DFT results

Compound  Symmetry  Functional  Result
K2HoErTe4  P2/m  r²SCAN+rVV10  valence-band separation E_v1 − E_v2 0.00 eV
Al4SnS7  Pc  DFT-HSE06  calculated band gap E_g 3.68 eV
Mg3Al2Se6  R3  r²SCAN+rVV10  formation energy -1.22 eV atom⁻¹
TaVGe  P4/nmm  DFT-r2SCAN  tantalum 5d density of states at the Fermi energy per eV per tantalum atom 0.66; vanadium 3d density of states at the Fermi energy per eV per vanadium atom 0.55; germanium 4s density of states at the Fermi energy per eV per germanium atom 0.010; germanium 4p density of states at the Fermi energy per eV per germanium atom 0.11
Ti2Nb3Zn2  C2/m  DFT-r2SCAN  bulk modulus B_0 132 GPa
La4Ga6O15  Ima2  DFT-r2SCAN  La 5d orbital occupancy per atom 1.1; La 5d-band center vs. VBM (occupied states) -2.54 eV; La 4f orbital occupancy per atom 0.2; La 4f-band center vs. VBM (occupied states) -1.78 eV; Ga 4s orbital occupancy per atom 0.5; Ga 4s-band center vs. VBM (occupied states) -5.48 eV
Cs3MoBr7  Cm  DFT-HSE06  calculated smallest direct gap 1.38 eV
AgSn4Se5  I4/m  r²SCAN+rVV10  formation energy -0.39 eV atom⁻¹